DFT results

| Formula | Case | Method | Hirshfeld charge of the oxygen atom [e] |
|---|---|---|---|
| gaseous dmae⁺ | singlet, rearranged, cation of: 2-dimethylaminoethoxyl radical | ωB97X-D3(BJ) | -0.18 |